Crystal, Symmetry, Functional, Formation enthalpy [eV atom⁻¹]
CuCd₂NpO₆, "C2/m, no. 12", r2SCAN, -1.87
PuRu₃C, "Pm3̄m, no. 221", r2SCAN, -0.15
Hf₂Zr₃Zn, "P4/mmm, no. 123", r2SCAN, -0.07
La2Pd4Ga5, Fmmm, r2SCAN, -0.81